Calculated properties

low-density amorphous structure of InGaZnO<sub>4</sub> at 4.75 grams per cubic centimetre, 11 non-hydroxyl O atoms (those within 4 Å of the defect) at interstitial H (charge -1; as a hydroxyl; nearest metals Ga at 2.3 Å, Zn at 2.5 Å, Ga at 2.7 Å, Ga at 2.8 Å and Zn at 3.0 Å) / r²SCAN (remark: not checked against measurements; a learned potential made the glass; it may ionize in a larger cell; metals trap two of the electrons, and in HSE06 such forms are almost never as stable as charge +1; includes a lasting rearrangement of the glass; without the cell's charged background, about 0.2 eV higher per unit of positive charge) / mean initial-state O 1s core-level shift (CLS) in binding energy vs. the same atoms without the defect -0.18 eV